First-principles data

| Formula | Space group | System | Method | Remark | Result |
|---|---|---|---|---|---|
| W6Ag | - | thin (110)-oriented layer, about 8 Å thick ({521} on the underlying cubic axes), with Ta for the outermost W | vdW-DF2 | - | N(E) within ~0.2 eV of EF 0.909 states/eV per atom |
| L12 Ni3Ge | Pm-3m | Rh substituting for Ge, 1 in 8 | r2SCAN | - | substitutional energy 2.0 eV |
| L12-ordered Fe3Pt | - | tin at the platinum position, 1 in 8 | HSE06 | doubtful: the cells may be in different spin or electronic states, so their differences needn't come from the stated change | N(E) within ~0.4 eV of EF 0.380 states/eV per atom; spin polarization near EF -45.02 %; net μ_spin per cell 77.04 Bohr magnetons; maximum site-projected spin moment 3.318 Bohr magnetons |
| CdHfN2 | P3m1 | - | SevenNet-l3i5 (machine-learned potential) | - | average volume per atom 14 Å³/atom |
| Cu2ZnI4 | I-42m | - | r2SCAN | - | ΔEf -0.5 eV per atom |
| LuO2 | C2/m | (010) surface, 3.6 Å film | PBEsol | - | γ_surf 1.3 J m⁻² |
| Y6RuIn2 | P31m | gadolinium at the yttrium position (14-fold site), 1 in 18 | HSEsol | - | N(E) within ~0.4 eV of EF 0.887 states/eV per atom; spin polarization near EF 4.16 %; net μ_spin per cell 9.055 Bohr magnetons; maximum site-projected spin moment 7.284 Bohr magnetons |
| Sc7Si2Te2 | Imm2 | Al substituting for Si, 1 in 6 | HSE06 | - | N(E) within ~0.4 eV of EF 0.616 states/eV per atom |
| CsRb2TaS2Se2 | Fmm2 | - | AM05 | - | harmonic mean of the directional hole effective masses 1.565 mₑ |
| Na2Li2NpO5 | Cm | Pt substituting for Na (site 1 of 2), 1 in 8 | PBEsol | - | net μ_spin per cell 5 Bohr magnetons; maximum site-projected spin moment 1.143 Bohr magnetons |
| MnNi14Sn | P4/mmm | neutral nickel vacancy (site 5 of 5), 32-atom cell, from the pure elements | SevenNet-l3i5 (machine-learned potential) | - | E_form 1.2 eV |
| tetragonal CsAgCl2 | - | - | r2SCAN+D3(BJ) | doubtful: it includes the strain energy of another functional's geometry | ΔEf -1.5 eV per atom |
| TiMo2Se6 | P3m1 | - | optB88-vdW | - | N(E) within ~0.4 eV of EF 0.212 states/eV per atom |
| Cs2K2Ta3BiO12 | Fmmm | - | OFR2 | doubtful: it includes the strain energy of another functional's geometry | alloy formation enthalpy from the Im-3m parent compounds K4Ta3BiO12 and Cs4Ta3BiO12 6.653 meV atom⁻¹ |
| Hf3C2Sn | P63/mmc | neutral tin vacancy, 36-atom cell | HSE06 | - | N(E) within ~0.4 eV of EF 0.278 states/eV per atom |
| BaRh2Si2 | P21/c | (010) surface, 13.3 Å film | PBEsol | - | γ_surf 1.4 J m⁻² |